Computed values

With GGA-PBEsol, we obtain for FeGeSi [Cmmm] (-2% isotropic strain within the (001) plane) (remark: doubtful) a strain energy per atom of 13.19 meV per atom.
Calculations on Ag2CuSn [P21/m] (+4.5% biaxial strain parallel to (100), zero out-of-plane strain) with PET-OMAD-S (machine-learned potential) yield a strain energy per atom of 38.94 meV per atom and an average in-plane stress (tensile positive) of 7.283 GPa.
With PET-OMat-S (machine-learned potential), we obtain for MnO [R-3m] (-1.5% isotropic strain within the (0001) plane) (remark: doubtful) a strain energy per atom of 4.162 meV per atom and an average in-plane stress (tensile positive) of -3.975 GPa.
With EAM (force field), we obtain for TaW5Mo2 [Pm] (-2% isotropic strain within the (010) plane) a strain energy per atom of 21.26 meV per atom and an average in-plane stress (tensile positive) of -10.99 GPa.
Calculations on SnSiO4 [Pmn21] (-2.4% isotropic strain within the (001) plane) with PET-MAD-S 1.6 (machine-learned potential) yield a strain energy per atom of 14.30 meV per atom and an average in-plane stress (tensile positive) of -9.759 GPa.
Calculations on In4S3Te3 [Cm] (-2% isotropic strain within the (100) plane) with MACE-MPA-0+D3(BJ) (machine-learned potential) yield a strain energy per atom of 5.781 meV per atom and an average in-plane stress (tensile positive) of -1.798 GPa.
With MACE-MPA-0 (machine-learned potential), we obtain for LaSc2S4Br [P4/mmm] (+4.5% shear strain between [001] and [100]) a strain energy per atom of 1.407 meV per atom and a stress in shear of 0.337 GPa.
Calculations on LiIr [P-6m2] (under +6.75% shear between [0001] and [11-20]) with SevenNet-l3i5 (machine-learned potential) yield a strain energy per atom of 3.294 meV per atom and a stress in shear of 1.103 GPa.
Calculations on Mo2SeTe3 [P3m1] (-0.5% isotropic strain within the (0001) plane) with rev-vdW-DF2 yield a strain energy per atom of 0.683 meV per atom and an average in-plane stress (tensile positive) of -0.858 GPa.
With SevenNet-l3i5 (machine-learned potential), we obtain for CoSbO4 [I-4m2] (-0.8% isotropic strain within the (100) plane) a strain energy per atom of 0.992 meV per atom and an average in-plane stress (tensile positive) of -1.599 GPa.
Calculations on InGaO3 [R32] (-2% isotropic strain within the (0001) plane) with PET-MAD-S 1.6 (machine-learned potential) yield a strain energy per atom of 11.57 meV per atom and an average in-plane stress (tensile positive) of -8.479 GPa.
With LDA, we obtain for chalcopyrite CuGaSe2 (-1.5% isotropic strain within the (001) plane) a strain energy per atom of 2.821 meV per atom and an average in-plane stress (tensile positive) of -1.424 GPa.
Calculations on Al3GaN4 [Pm-3m] (+2.25% biaxial strain parallel to (001), zero out-of-plane strain) with GGA-PBE yield a strain energy per atom of 14.20 meV per atom and an average in-plane stress (tensile positive) of 10.93 GPa.
Calculations on Tl2TeCl6 [Fm-3m] (+1.5% biaxial strain in the (001) plane) with LDA yield a strain energy per atom of 0.805 meV per atom and an average in-plane stress (tensile positive) of 0.474 GPa.
With PBE+D3(BJ), we obtain for W4S7Se [P3m1] ([1-100] axis strained uniaxially by +1.6%) a strain energy per atom of 3.037 meV per atom and a tension-positive uniaxial stress of 3.587 GPa.
Calculations on SnGe3O8 [Immm] (+1.2% uniaxial strain along [010]) with rigid-ion Morse (force field) yield a strain energy per atom of 1.746 meV per atom and a tension-positive uniaxial stress of 4.591 GPa.
With PET-OMAD-S (machine-learned potential), we obtain for SiGe2N4 [P21/m] (+0.5% isotropic strain within the (001) plane) a strain energy per atom of 0.693 meV per atom and an average in-plane stress (tensile positive) of 1.847 GPa.
Calculations on Zr2AlN [P63/mmc] (+2.4% biaxial strain in the (0001) plane) with PET-MAD-S 1.6 (machine-learned potential) yield a strain energy per atom of 15.91 meV per atom and an average in-plane stress (tensile positive) of 6.126 GPa.
Calculations on cubic GaN (+3% isotropic strain within the (110) plane) with GFN1-xTB (tight binding) yield a strain energy per atom of 13.75 meV per atom and an average in-plane stress (tensile positive) of 5.439 GPa.
With GGA-PBE, we obtain for Tl3AsSe3 [R3m] (+1% isotropic strain within the (10-10) plane) a strain energy per atom of 0.220 meV per atom and an average in-plane stress (tensile positive) of 0.115 GPa.
Calculations on CaAu5 [F-43m] (-3% biaxial strain parallel to (111), zero out-of-plane strain) with CHGNet 0.3.0 (machine-learned potential) yield a strain energy per atom of 26.17 meV per atom and an average in-plane stress (tensile positive) of -7.651 GPa.
With r²SCAN, we obtain for SnSi5C2 [Cm] (-3% biaxial strain in the (001) plane) (remark: doubtful) a strain energy per atom of 23.88 meV per atom.
With EAM (force field), we obtain for Fe5Co6Pt [Pmmm] (under +5.4% shear between [100] and [001]) a strain energy per atom of 13.55 meV per atom and a stress in shear of 7.064 GPa.
Calculations on HfZr3O8 [P-4m2] (uniaxial [001] strain of -3%, laterally clamped) with GGA-PBE yield a strain energy per atom of 9.640 meV per atom and a tension-positive uniaxial stress of -9.283 GPa.